* wurtzite AlN [P63mc], B on Al's site next to interstitial N, in its lowest form at each charge: hybrid DFT (HSE06) (remark: not checked against measurements) algebraically smallest eigenvalue of P_ij, the elastic dipole tensor, in the 0 charge state (positive if the crystal expands) -6.7 eV, middle principal value of the elastic dipole tensor P_ij at q = 0 (positive = expands the crystal) -5.5 eV, largest eigenvalue of the defect force-dipole tensor at charge 0 (positive when the defect expands the lattice) 13.2 eV
* monoclinic hafnium(IV) oxide, tin-on-hafnium substitution, ground-state structure at each charge state q: hybrid DFT (HSE06) (remark: not checked against measurements) algebraically smallest eigenvalue of P_ij, the elastic dipole tensor, in the 0 charge state (positive if the crystal expands) -2.5 eV, middle principal value of the elastic dipole tensor P_ij at q = 0 (positive = expands the crystal) -0.3 eV, largest eigenvalue of the defect force-dipole tensor at charge 0 (positive when the defect expands the lattice) 2.5 eV
* corundum (aluminum(III) oxide), ruthenium interstitial, ground-state structure at each charge state q: hybrid DFT (HSE06) (remark: the supercell may bias an open shell's anisotropy; not checked against measurements) minimum eigenvalue of the elastic dipole tensor P(q = +1), electron chemical potential at the VBM (positive for a defect that expands the host) 18.9 eV, middle eigenvalue of the elastic dipole tensor, charge state +1, E_F at the valence band maximum (positive for lattice expansion) 21.4 eV, largest principal elastic dipole component, q = +1, Fermi level referenced to and set at the VBM (positive sign for lattice dilation) 36.6 eV
* bromellite (beryllium monoxide), chlorine interstitial, at the energy minimum of the migration path: DFT (PBEsol) (remark: a rival form or path lies close; not checked against measurements) minimum eigenvalue of the elastic dipole tensor P(q = -1), electron chemical potential at the VBM (positive for a defect that expands the host) 32.4 eV, middle eigenvalue of the elastic dipole tensor, charge state -1, E_F at the valence band maximum (positive for lattice expansion) 34.9 eV, largest principal elastic dipole component, q = -1, Fermi level referenced to and set at the VBM (positive sign for lattice dilation) 42.3 eV
* wurtzite gallium mononitride [P63mc], magnesium-on-gallium substitution, ground-state structure at each charge state q: hybrid DFT (HSE06) (remark: unreliable, as a carrier is only weakly bound; not checked against measurements) algebraically smallest eigenvalue of P_ij, the elastic dipole tensor, in the 0 charge state (positive if the crystal expands) 0.4 eV, middle principal value of the elastic dipole tensor P_ij at q = 0 (positive = expands the crystal) 4.8 eV, largest eigenvalue of the defect force-dipole tensor at charge 0 (positive when the defect expands the lattice) 5.7 eV
* diamond cubic Si [Fd-3m], As on Si's site next to B on Si's site, in its lowest form at each charge: DD-r²SCAN algebraically smallest eigenvalue of P_ij, the elastic dipole tensor, in the 0 charge state (positive if the crystal expands) -9.7 eV, middle principal value of the elastic dipole tensor P_ij at q = 0 (positive = expands the crystal) -9.7 eV, largest eigenvalue of the defect force-dipole tensor at charge 0 (positive when the defect expands the lattice) -8.8 eV
* C54 titanium disilicide, yttrium-on-titanium substitution: DFT (PBEsol) (remark: not checked against measurements) lowest principal value of the force dipole tensor (positive when it dilates the crystal) 11.6 eV, P_2, elastic dipole tensor eigenvalue with P_1 ≤ P_2 ≤ P_3 (positive for expansion) 13.9 eV, highest principal component of the elastic dipole tensor, P_max (positive for expansion of the host) 17.4 eV
* zirconium(IV) silicate (ZrSiO4) [I41/amd], phosphorus interstitial, at the energy minimum of the migration path: DFT (r2SCAN) (remark: a rival form or path lies close; not checked against measurements) minimum eigenvalue of the elastic dipole tensor P(q = -1), electron chemical potential at the VBM (positive for a defect that expands the host) 16.2 eV, middle eigenvalue of the elastic dipole tensor, charge state -1, E_F at the valence band maximum (positive for lattice expansion) 21.1 eV, largest principal elastic dipole component, q = -1, Fermi level referenced to and set at the VBM (positive sign for lattice dilation) 30.8 eV
* beta-trisilicon tetranitride, oxygen-magnesium pair (O_N–Mg_Si), ground-state structure at each charge state q: DD-r²SCAN (remark: not checked against measurements) minimum eigenvalue of the elastic dipole tensor P(q = -1), electron chemical potential at the VBM (positive for a defect that expands the host) 6.6 eV, middle eigenvalue of the elastic dipole tensor, charge state -1, E_F at the valence band maximum (positive for lattice expansion) 13.7 eV, largest principal elastic dipole component, q = -1, Fermi level referenced to and set at the VBM (positive sign for lattice dilation) 16.6 eV
* bcc columbium, silver–vacancy pair (V_Nb–Ag_Nb), at the energy minimum of the migration path: DFT (r2SCAN) (remark: a rival form or path lies close; the same calculation in PBEsol missed its lab check) lowest principal value of the force dipole tensor (positive when it dilates the crystal) -10.1 eV, P_2, elastic dipole tensor eigenvalue with P_1 ≤ P_2 ≤ P_3 (positive for expansion) -10.1 eV, highest principal component of the elastic dipole tensor, P_max (positive for expansion of the host) -7.7 eV
* wolfram (W) [Im-3m], copper–vacancy pair (V_W–Cu_W), at the energy minimum of the migration path: DFT (PBEsol) (remark: this method missed its lab check) lowest principal value of the force dipole tensor (positive when it dilates the crystal) -18.2 eV, P_2, elastic dipole tensor eigenvalue with P_1 ≤ P_2 ≤ P_3 (positive for expansion) -16.7 eV, highest principal component of the elastic dipole tensor, P_max (positive for expansion of the host) -16.7 eV
* zinc-blende gallium monoarsenide, tin-on-arsenic substitution, ground-state structure at each charge state q: hybrid DFT (HSE06) algebraically smallest eigenvalue of P_ij, the elastic dipole tensor, in the 0 charge state (positive if the crystal expands) 2.1 eV, middle principal value of the elastic dipole tensor P_ij at q = 0 (positive = expands the crystal) 7.8 eV, largest eigenvalue of the defect force-dipole tensor at charge 0 (positive when the defect expands the lattice) 7.8 eV
* carbon (C) [Fd-3m], mercury on a lattice site, ground-state structure at each charge state q: DD-r²SCAN minimum eigenvalue of the elastic dipole tensor P(q = -1), electron chemical potential at the VBM (positive for a defect that expands the host) 41.2 eV, middle eigenvalue of the elastic dipole tensor, charge state -1, E_F at the valence band maximum (positive for lattice expansion) 55.6 eV, largest principal elastic dipole component, q = -1, Fermi level referenced to and set at the VBM (positive sign for lattice dilation) 55.6 eV
* 3C-carborundum, silicon-on-carbon antisite, ground-state structure at each charge state q: DFT (r2SCAN) (remark: not checked against measurements) minimum eigenvalue of the elastic dipole tensor P(q = +1), electron chemical potential at the VBM (positive for a defect that expands the host) 15.4 eV, middle eigenvalue of the elastic dipole tensor, charge state +1, E_F at the valence band maximum (positive for lattice expansion) 24.1 eV, largest principal elastic dipole component, q = +1, Fermi level referenced to and set at the VBM (positive sign for lattice dilation) 24.1 eV
* α-quartz SiO2 [P3221], P on O's site, in its lowest form at each charge: DD-r²SCAN (remark: the supercell may bias an open shell's anisotropy; not checked against measurements) algebraically smallest eigenvalue of P_ij, the elastic dipole tensor, in the 0 charge state (positive if the crystal expands) 2.0 eV, middle principal value of the elastic dipole tensor P_ij at q = 0 (positive = expands the crystal) 3.9 eV, largest eigenvalue of the defect force-dipole tensor at charge 0 (positive when the defect expands the lattice) 11.7 eV
* beta-Ga2O3 [C2/m], Li on Ga's site next to Li on Ga's site, in its lowest form at each charge: hybrid DFT (HSE06) (remark: not checked against measurements) algebraically smallest eigenvalue of P_ij, the elastic dipole tensor, in the 0 charge state (positive if the crystal expands) -5.7 eV, middle principal value of the elastic dipole tensor P_ij at q = 0 (positive = expands the crystal) 5.4 eV, largest eigenvalue of the defect force-dipole tensor at charge 0 (positive when the defect expands the lattice) 19.5 eV
* cassiterite (tin(IV) oxide), vacancy-tungsten pair (V_Sn–W_Sn), at the energy minimum of the migration path: DFT (r2SCAN) (remark: not checked against measurements) minimum eigenvalue of the elastic dipole tensor P(q = -2), electron chemical potential at the VBM (positive for a defect that expands the host) -1.3 eV, middle eigenvalue of the elastic dipole tensor, charge state -2, E_F at the valence band maximum (positive for lattice expansion) 3.1 eV, largest principal elastic dipole component, q = -2, Fermi level referenced to and set at the VBM (positive sign for lattice dilation) 7.7 eV
* hafnium zirconate (HfZrO4) [Pc], nitrogen-fluorine pair (N_O–F_O), chemically ordered alloy, most stable configuration at every charge state: DD-r²SCAN (remark: not checked against measurements) algebraically smallest eigenvalue of P_ij, the elastic dipole tensor, in the 0 charge state (positive if the crystal expands) -1.7 eV, middle principal value of the elastic dipole tensor P_ij at q = 0 (positive = expands the crystal) 4.9 eV, largest eigenvalue of the defect force-dipole tensor at charge 0 (positive when the defect expands the lattice) 6.5 eV
* orthorhombic nickel monosilicide [Pnma], phosphorus-on-silicon substitution: RPBE (remark: not checked against measurements) lowest principal value of the force dipole tensor (positive when it dilates the crystal) -0.7 eV, P_2, elastic dipole tensor eigenvalue with P_1 ≤ P_2 ≤ P_3 (positive for expansion) 0.0 eV, highest principal component of the elastic dipole tensor, P_max (positive for expansion of the host) 0.3 eV
* Si2N2O [Cmc21], O on N's site next to a vacancy of Si, in its lowest form at each charge: DD-r²SCAN (remark: not checked against measurements) minimum eigenvalue of the elastic dipole tensor P(q = -1), electron chemical potential at the VBM (positive for a defect that expands the host) -30.0 eV, middle eigenvalue of the elastic dipole tensor, charge state -1, E_F at the valence band maximum (positive for lattice expansion) 1.0 eV, largest principal elastic dipole component, q = -1, Fermi level referenced to and set at the VBM (positive sign for lattice dilation) 3.6 eV
* argutite (germanium(IV) oxide), manganese-on-germanium substitution, ground-state structure at each charge state q: DD-r²SCAN (remark: the supercell may bias an open shell's anisotropy; not checked against measurements) algebraically smallest eigenvalue of P_ij, the elastic dipole tensor, in the 0 charge state (positive if the crystal expands) -0.7 eV, middle principal value of the elastic dipole tensor P_ij at q = 0 (positive = expands the crystal) 0.1 eV, largest eigenvalue of the defect force-dipole tensor at charge 0 (positive when the defect expands the lattice) 0.5 eV
* cubic diindium trioxide, vacancy-magnesium pair (V_O–Mg_In), ground-state structure at each charge state q: HSEsol (remark: not checked against measurements) minimum eigenvalue of the elastic dipole tensor P(q = +1), electron chemical potential at the VBM (positive for a defect that expands the host) -4.6 eV, middle eigenvalue of the elastic dipole tensor, charge state +1, E_F at the valence band maximum (positive for lattice expansion) -1.3 eV, largest principal elastic dipole component, q = +1, Fermi level referenced to and set at the VBM (positive sign for lattice dilation) 0.0 eV
* α-titanium, tin on a lattice site: DFT (r2SCAN) (remark: the same calculation in PBEsol missed its lab check) lowest principal value of the force dipole tensor (positive when it dilates the crystal) 1.6 eV, P_2, elastic dipole tensor eigenvalue with P_1 ≤ P_2 ≤ P_3 (positive for expansion) 1.6 eV, highest principal component of the elastic dipole tensor, P_max (positive for expansion of the host) 4.1 eV
* A-type lanthanum sesquioxide, hydrogen-aluminum pair (H_i–Al_La), ground-state structure at each charge state q: DD-r²SCAN (remark: not checked against measurements) minimum eigenvalue of the elastic dipole tensor P(q = +1), electron chemical potential at the VBM (positive for a defect that expands the host) -10.6 eV, middle eigenvalue of the elastic dipole tensor, charge state +1, E_F at the valence band maximum (positive for lattice expansion) -8.1 eV, largest principal elastic dipole component, q = +1, Fermi level referenced to and set at the VBM (positive sign for lattice dilation) 3.5 eV